DFT results

We ran r²SCAN+rVV10 on an isolated slab with 2 metal-atom layers built from bulk P21/c HfO$_2$ in the (100) orientation (clean surface) (remark: not checked against measurements) and found that its average bond length of 2-fold coordinated surface O is 1.95 Å, its mean net Bader charge of surface O coordinated to 2 metal atoms is -1.20 e, its average bond length of 4-fold coordinated surface O is 2.20 Å and its mean net Bader charge of surface O coordinated to 4 metal atoms is -1.35 e.